Simulation summary

| formula | symmetry | theory | remark | ΔH_mix relative to In₂Hf₂O₇ (C2/m) and In₂Si₂O₇ (C2/m) [meV per atom] |
|---|---|---|---|---|
| In₂HfSiO₇ | Cm, no. 8 | LDA | doubtful: it includes the strain energy of another functional's geometry | 1.197 |